- MgO (Fm-3m): PBE0@PBE calculated band gap 6.92 eV [observed: band gap = 7.7 eV (rock salt)]
- GaAlAs2 (Cm), neutral As vacancy (site 1 of 8), 32-atom cell, from the pure elements: PBE+D3(BJ) (remark: doubtful: it includes the strain energy of another functional's geometry) formation energy 3.24 eV
- Bi2BaCl8 (C2/m, monoclinic): PBEsol density 5.015 g/cm³, mean distance to the nearest neighbour 2.851 Å, lattice constant a 8.531 Å, lattice constant b 12.54 Å, lattice constant c 5.332 Å, β of the conventional cell 103.2 °
- Ga3Ta2, (100)-oriented slab, roughly 10 Å in thickness, a {310} face of the cubic parent, outermost gallium substituted with indium: PBE mean distance to the nearest neighbour 2.756 Å, height between the outermost atoms 9.445 Å, distance from a replaced site to the nearest atom of the rest of the film 2.933 Å
- Hf6C5 (110) surface (C2/m, monoclinic), slab thickness = 4.7 Å: PBE density of states within about 0.2 eV of the Fermi level 0.737 states/eV per atom
- zincblende HfC (F-43m, cubic): GW (G0W0 from PBE) calculated band gap 0.56 eV
- ordered Cd0.75Hg0.25Te (P-43m, cubic): PET-MAD-S 1.6 (machine-learned potential) shear modulus (Hill average) 8.12 GPa, Young's modulus (Hill average) 22.70 GPa, energy of mixing from CdTe and HgTe in the F-43m structure 1.209 meV/atom, Poisson's ratio (Hill average) 0.399, longitudinal speed of sound in a polycrystal 2.794 km/s, transverse speed of sound in a polycrystal 1.147 km/s
- Ba2TiO4 (I4/mmm): PBE lattice constant a 4.041 Å, lattice constant c 13.46 Å, density 5.842 g/cm³, mean distance to the nearest neighbour 2.230 Å, shortest distance between two atoms 1.990 Å [observed: Ba2TiO4 (P21/c): density = 5.3 g/cm³ (pycnometric)]